Computed values

compound, symmetry, system, method, calculated minimum direct energy gap [eV]
MgHfO3, R3m, on the lattice of MgTiO3, DFT-r2SCAN, 3.005
trigonal InAl₂As₃, P3m1, "uniaxial ε_[0001] = +2.4%, ε⊥ = 0", GW (G₀W₀@PBE), 1.057